Task: estimate the WC result for a sheet of CrBr3.
Answer: electron affinity 4.79 eV

Task: estimate the DFT (LDA) result for the (11-20) facet of Al3P2As (space group P3m1, trigonal) (t_film = 7.8 Å).
Answer: electron affinity 4.60 eV

Q: What does DFT (PBEsol) give for the (010) facet of Sc2GaN3 (space group Immm, orthorhombic) (t_film = 4.5 Å)?
A: The electron affinity is 2.73 eV.

Task: estimate the DFT (PBE) result for the (11-20) facet of TlBiSeTe (space group R3m, rhombohedral) (t_film = 4.4 Å).
Answer: electron affinity 3.38 eV

Q: What does HSEsol give for a sheet of SiS2?
A: The electron affinity is 2.80 eV.

Task: estimate the DFT (PBEsol) result for the (100) surface of SnGeO4 (space group Cmmm) (9.7 Å film).
Answer: electron affinity 7.09 eV

Task: estimate the PBE+D3(BJ) result for an atomically thin sheet of Pt3SeS5 (space group R3, rhombohedral) (number of layers: 1) (remark: doubtful).
Answer: electron affinity 4.64 eV

Q: What does DFT (PBE) give for the (11-20) facet of LiBiO3 (space group R-3c, rhombohedral) (t_film = 5.5 Å)?
A: The electron affinity is 6.55 eV.

Task: estimate the DFT (PBE) result for an atomically thin sheet of GaS.
Answer: electron affinity 3.70 eV

Q: What does hybrid DFT (HSE06) give for the (100) facet of Si3Ge2Sn (space group Imm2, orthorhombic) (8.1 Å layer with hydrogen surface passivation)?
A: The electron affinity is 3.33 eV.

Task: estimate the DFT (PBE) result for the (11-20) facet of AlBN2 (space group P3m1, trigonal) (t_film = 5.7 Å).
Answer: electron affinity 2.86 eV

Q: What does DFT (LDA) give for an atomically thin sheet of BiSbTe3 (space group R3m, rhombohedral) (3-layer slab) (remark: doubtful)?
A: The electron affinity is 4.69 eV.